Calculated properties

* amorphous SiO2 with 4.1 OH per nm², O atom (in C4H10OSi; bonded to C and Si; accepting an H bond from O) of the adsorbed product of the step O-H* + O-Si(nPr)(OMe)2* → (O)2Si(nPr)(OMe)* + MeOH (earlier: Si(nPr)(OMe)3 binds at O-H and loses OMe as MeOH), coverage 0.69 per nm²: r2SCAN ΔSCF on r2SCAN+rVV10 geometries (remark: not checked against measurements; one small patch, and a learned potential made the glass; the surface is metastable, as it has a lower form; the product may have lower forms) core-level O 1s binding-energy shift (relative to O bonded to C and Si in gaseous Si(nPr)(OMe)3) 0.63 eV, initial-state part of the O 1s shift (relative to O bonded to C and Si in gaseous Si(nPr)(OMe)3) 1.37 eV, final-state (screening) part of the O 1s shift (relative to O bonded to C and Si in gaseous Si(nPr)(OMe)3) -0.74 eV
* SiO2 on Si(001), O atom (bonded to 1 H at 0.98 Å and 1 Si at 1.60 Å with an angle of 122°; 3.2 Å from the defect's centre; 3.9 Å into the amorphous SiO2 from the interface) at a Si dangling bond (backed by three O) with added NH2 (charge 0; 2.7 Å into the amorphous SiO2 from the interface) in a stack: PBEsol ΔSCF on HSE06 geometries (remark: atoms' shifts narrowly missed their lab check; one small model of the interface) core-level O 1s binding-energy shift (relative to the mean line inside the amorphous SiO2 without the defect) -0.62 eV, initial-state part of the O 1s shift (relative to the mean line inside the amorphous SiO2 without the defect) -0.72 eV, final-state (screening) part of the O 1s shift (relative to the mean line inside the amorphous SiO2 without the defect) 0.10 eV
* orthorhombic HfO2(100) on amorphous SiO2, mean line of the regular O atoms inside the amorphous SiO2 in a stack: HSE06 ΔSCF (remark: one small model of the interface; includes this model's interface dipole) core-level O 1s binding-energy shift (relative to the mean line inside the orthorhombic HfO2) 1.78 eV
* low-density amorphous InGaZnO4 (4.75 g/cm³), O atom (neighbours Ga at 1.83 Å (which has 4 O), Zn at 1.98 Å (4 O), In at 2.09 Å (5 O)), defect-free, quenched sample 7: LAK ΔSCF on r2SCAN geometries (remark: not checked against measurements; a learned potential made the glass) core-level O 1s binding-energy shift (relative to its element's mean in the defect-free film) -0.09 eV
* β-Si3N4, O–P complex (O(N)–P(Si)), charge 0, on the N site with 3 Si at 1.73 Å, atom: O with 2 Si at 1.64 Å, part of the defect: PBEsol ΔSCF on r2SCAN geometries (remark: such values missed their lab check) core-level O 1s binding-energy shift (relative to O on N's site at charge +1) -2.40 eV
* amorphous In-Ga-Zn oxide (In:Ga:Zn = 2:1:2), O atom (neighbours Ga at 1.82 Å (which has 4 O), Zn at 2.01 Å (4 O), In at 2.08 Å (4 O); 2.77 Å from the defect) at an O vacancy (charge +2; the missing O was bonded to 1 Ga and 3 Zn; nearest metals Ga at 2.1 Å, Zn at 2.2 Å, Zn at 2.3 Å, Zn at 2.7 Å and Zn at 3.2 Å): HSE06 ΔSCF on r2SCAN geometries (remark: not checked against measurements; a learned potential made the glass; includes a lasting rearrangement of the glass; without the cell's charged background, about 0.2 eV higher per unit of positive charge) core-level O 1s binding-energy shift (relative to its element's mean in the defect-free film) 0.60 eV
* TiO2(101) (anatase, clean surface), O atom (in MoO2; bonded to Mo, and to Ti of the surface) of the adsorbed product of the step MoO2Cl* → MoO2* + Cl* (earlier: MoO2Cl2 dissociates at its bond to Cl), coverage 0.86 per nm²: PBEsol ΔSCF on r2SCAN+rVV10 geometries (remark: not checked against measurements; the product may have lower forms) core-level O 1s binding-energy shift (relative to O bonded to Mo in gaseous MoO2Cl2) -2.53 eV
* non-crystalline In–Ga–Zn oxide with [In]:[Ga]:[Zn] = 3:1:2, O atom (of a hydroxyl; neighbours Zn at 2.00 Å (which has 4 O), In at 2.10 Å (5 O), Zn at 2.47 Å (4 O); H at 0.978 Å; 0.98 Å from the defect) at interstitial H (charge -1; as a hydroxyl; nearest metals In at 2.4 Å, In at 2.5 Å, Ga at 2.6 Å, Zn at 2.7 Å and Zn at 2.8 Å): HSE06 ΔSCF on r2SCAN geometries (remark: a learned potential made the glass; metals trap two of the electrons, and in HSE06 such forms are almost never as stable as charge +1; without the cell's charged background, about 0.2 eV higher per unit of positive charge) core-level O 1s binding-energy shift (relative to its element's mean in the defect-free film) 0.76 eV
* clean W(110), O atom (bonded to 3 W of the surface; one of 4 alike) of reacted RuO4 (split into Ru (on W) and 4 × O (on W)), coverage 0.88 per nm²: PBEsol ΔSCF on r2SCAN+rVV10 geometries (remark: not checked against measurements; other products may be lower) core-level O 1s binding-energy shift (relative to O bonded to Ru in gaseous RuO4, after adding the adsorbate-free surface's work function) -3.80 eV
* clean Ir(111), O atom (in MoO2; bonded to Mo, and to Ir of the surface) of the adsorbed product of the step MoO2Cl* → MoO2* + Cl* (earlier: MoO2Cl2 dissociates at its bond to Cl), coverage 0.98 per nm²: PBEsol ΔSCF on r2SCAN+rVV10 geometries (remark: not checked against measurements; the product may have lower forms) core-level O 1s binding-energy shift (relative to O bonded to Mo in gaseous MoO2Cl2, after adding the adsorbate-free surface's work function) -3.05 eV
* non-crystalline In–Ga–Zn oxide with [In]:[Ga]:[Zn] = 5:1:6, O atom (neighbours Zn at 1.92 Å (which has 4 O), In at 2.15 Å (5 O), In at 2.25 Å (6 O), In at 2.33 Å (6 O)), defect-free, quenched sample 4: r2SCAN ΔSCF (remark: not checked against measurements; a learned potential made the glass) core-level O 1s binding-energy shift (relative to its element's mean in the defect-free film) 0.10 eV
* non-crystalline In–Ga–Zn oxide with [In]:[Ga]:[Zn] = 1:1:2, O atom (neighbours Zn at 1.95 Å (which has 4 O), In at 2.18 Å (6 O), In at 2.20 Å (4 O), In at 2.23 Å (5 O); 2.85 Å from the defect) at an O vacancy holding two H (charge 0; as two H on metals; the missing O was bonded to 2 In and 2 Zn; nearest metals Zn at 1.8 Å, In at 2.2 Å, In at 2.4 Å, Zn at 3.0 Å and Ga at 3.4 Å): r2SCAN ΔSCF (remark: not checked against measurements; a learned potential made the glass) core-level O 1s binding-energy shift (relative to its element's mean in the defect-free film) 0.31 eV
* non-crystalline In–Ga–Zn oxide with [In]:[Ga]:[Zn] = 1:3:2, O atom (of a hydroxyl; neighbours Ga at 2.01 Å (which has 5 O), Zn at 2.14 Å (4 O), In at 2.33 Å (6 O); H at 0.985 Å; 0.98 Å from the defect) at interstitial H (charge +1; as a hydroxyl; nearest metals Ga at 2.5 Å, Zn at 2.7 Å, In at 2.8 Å, Ga at 3.4 Å and Ga at 3.4 Å): LAK ΔSCF on r2SCAN geometries (remark: a learned potential made the glass; without the cell's charged background, about 0.2 eV higher per unit of positive charge) core-level O 1s binding-energy shift (relative to its element's mean in the defect-free film) 2.03 eV
* clean C54 TiSi2(001) surface, O atom (bonded to Si and Ti of the surface; one of 2 alike) of reacted O3 (split into 3 × O (on Si and Ti)), coverage 0.64 per nm²: PBEsol ΔSCF on r2SCAN+rVV10 geometries (remark: not checked against measurements; the thin slab distorts; the surface is metastable, as it has a lower form; other products may be lower) core-level O 1s binding-energy shift (relative to O bonded to O in gaseous O3, after adding the adsorbate-free surface's work function) -7.55 eV
* bare Ge(100), with buckled dimers (p(2×2)), O atom (bonded to Mo, and to Ge of the surface) of intact adsorbed MoO2Cl2, coverage 0.78 per nm²: r2SCAN ΔSCF on r2SCAN+rVV10 geometries (remark: not checked against measurements; less sure, as electrons probably drifted into a level that the hole pulls down) core-level O 1s binding-energy shift (relative to O bonded to Mo in gaseous MoO2Cl2) -2.80 eV, final-state (screening) part of the O 1s shift (relative to O bonded to Mo in gaseous MoO2Cl2) -2.60 eV
* gallium zinc oxide (amorphous, 2 Ga per 1 Zn), O atom (neighbours Ga at 1.87 Å (which has 4 O), Zn at 2.00 Å (5 O), Zn at 2.00 Å (3 O), Ga at 2.33 Å (5 O); H at 2.22 Å; 2.22 Å from the defect) at an O vacancy holding one H (charge -1; as H on metal; the missing O was bonded to 2 Ga and 1 Zn; nearest metals Ga at 1.3 Å, Ga at 2.0 Å, Zn at 2.1 Å, Ga at 3.1 Å and Ga at 3.3 Å): r2SCAN ΔSCF (remark: not checked against measurements; a learned potential made the glass; metals trap two of the electrons, and in HSE06 such forms are almost never as stable as charge +1; without the cell's charged background, about 0.2 eV higher per unit of positive charge) core-level O 1s binding-energy shift (relative to its element's mean in the defect-free film) -0.43 eV
* indium zinc oxide (amorphous, 1 In per 3 Zn), O atom (of a hydroxyl; neighbours Zn at 2.05 Å (which has 4 O), Zn at 2.06 Å (4 O), Zn at 2.08 Å (5 O); H at 0.985 Å; 0.98 Å from the defect) at interstitial H (charge +1; as a hydroxyl; nearest metals Zn at 2.5 Å, Zn at 2.5 Å, Zn at 2.6 Å, Zn at 2.6 Å and Zn at 2.6 Å): r2SCAN ΔSCF (remark: a learned potential made the glass; includes a lasting rearrangement of the glass; without the cell's charged background, about 0.2 eV higher per unit of positive charge) core-level O 1s binding-energy shift (relative to its element's mean in the defect-free film) 1.39 eV
* bare Cu(111), O atom (in OH; bonded to H, and to 3 Cu of the surface) of reacted H2O2 (split into 2 × OH (on Cu)), coverage 1.14 per nm²: PBEsol ΔSCF on r2SCAN+rVV10 geometries (remark: not checked against measurements; other products may be lower) core-level O 1s binding-energy shift (relative to O bonded to H and O in gaseous H2O2, after adding the adsorbate-free surface's work function) -4.76 eV
* amorphous In-Ga-Zn oxide (In:Ga:Zn = 2:1:1), O atom (of a hydroxyl; neighbours Zn at 1.92 Å (which has 4 O), In at 2.28 Å (6 O), In at 2.33 Å (5 O); H at 0.991 Å; 0.99 Å from the defect) at interstitial H (charge -1; as a hydroxyl; nearest metals Zn at 2.4 Å, Zn at 2.5 Å, In at 2.6 Å, In at 2.8 Å and In at 3.0 Å): r2SCAN ΔSCF (remark: a learned potential made the glass; metals trap two of the electrons, and in HSE06 such forms are almost never as stable as charge +1; without the cell's charged background, about 0.2 eV higher per unit of positive charge) core-level O 1s binding-energy shift (relative to its element's mean in the defect-free film) 1.14 eV
* HfO2 on (001) silicon, O atom (bonded to 3 Hf at 2.02 to 2.18 Å; 3.6 Å from the defect's centre; 3.0 Å into the amorphous HfO2 from the interface) at an O vacancy (charge 0; 0.9 Å into the amorphous HfO2 from the interface) in a stack: HSE06 ΔSCF (remark: atoms' shifts narrowly missed their lab check; one small model of the interface) core-level O 1s binding-energy shift (relative to the mean line inside the amorphous HfO2 without the defect) 0.02 eV
* bare Ru(0001), O atom (in C9H9O3Ru; bonded to C; one of 3 alike) of the adsorbed product of the step Ru(dmbd)(CO)3 → C9H9O3Ru* + H* (Ru(dmbd)(CO)3 dissociates at a C-H bond of one of the diene's methyls; dmbd = 2,3-dimethylbutadiene), coverage 0.99 per nm²: PBEsol ΔSCF on r2SCAN+rVV10 geometries (remark: not checked against measurements; the product may have lower forms; a charge-transfer final state, so the main line may lie higher) core-level O 1s binding-energy shift (relative to O bonded to C in gaseous Ru(dmbd)(CO)3, after adding the adsorbate-free surface's work function) -0.70 eV
* amorphous HfO2 on amorphous In3GaZn2O8, O atom (bonded to 1 H at 0.97 Å, 2 Hf at 2.17 to 2.27 Å and 1 Zn at 2.22 Å; bonded to the added H; 1.2 Å into the amorphous HfO2 from the interface) at an O vacancy with added H (charge +1; 0.4 Å into the amorphous HfO2 from the interface) in a stack: r2SCAN ΔSCF on HSE06 geometries (remark: atoms' shifts narrowly missed their lab check; one small model of the interface; atoms move off their sites; the passivant doesn't stay bonded at the defect; includes this model's interface dipole) core-level O 1s binding-energy shift (relative to the mean line inside the amorphous In3GaZn2O8 without the defect) 1.31 eV
* non-crystalline In–Ga–Zn oxide with [In]:[Ga]:[Zn] = 1:3:6, O atom (of a hydroxyl; neighbours Ga at 1.85 Å (which has 5 O), Ga at 2.04 Å (5 O); H at 0.982 Å; 0.98 Å from the defect) at interstitial H (charge +1; as a hydroxyl; nearest metals Zn at 2.4 Å, Ga at 2.4 Å, Ga at 2.5 Å, Ga at 2.5 Å and Zn at 2.6 Å): LAK ΔSCF on r2SCAN geometries (remark: a learned potential made the glass; includes a lasting rearrangement of the glass; without the cell's charged background, about 0.2 eV higher per unit of positive charge) core-level O 1s binding-energy shift (relative to its element's mean in the defect-free film) 1.23 eV
* amorphous ZrO2 between TiN(001) electrodes with 5.2 more O per nm², O atom (bonded to 2 Ti at 1.92 to 2.09 Å and 1 Zr at 2.03 Å; 2.5 Å from the defect's centre; 1.8 Å into the amorphous ZrO2 from the electrode's outer plane) at interstitial O (1.7 Å into the amorphous ZrO2 from the electrode's outer plane) in a stack: PBEsol ΔSCF on r2SCAN geometries (remark: atoms' shifts narrowly missed their lab check; one small model of the interface; includes a wider rearrangement of the stack; atoms move off their sites; the shift's zero is unsure by a few tenths of an eV) core-level O 1s binding-energy shift (relative to the mean line 3 to 5.5 Å from the metal in the amorphous ZrO2 without the defect) -0.41 eV, initial-state part of the O 1s shift (relative to the mean line 3 to 5.5 Å from the metal in the amorphous ZrO2 without the defect) 0.11 eV, final-state (screening) part of the O 1s shift (relative to the mean line 3 to 5.5 Å from the metal in the amorphous ZrO2 without the defect) -0.52 eV